Simulation summary

Task: estimate the MGGAC result for Zn2Rh4TiGe in P4/mmm, No. 123 (+2% biaxial strain in the (001) plane).
Answer: density of states within about 0.2 eV of the Fermi energy 0.330 states/eV per atom

Q: What does PBEsol give for NiCuAg in Imma (at 4.5 GPa)?
A: The density of states within about 0.2 eV of the Fermi energy is 0.708 states/eV per atom.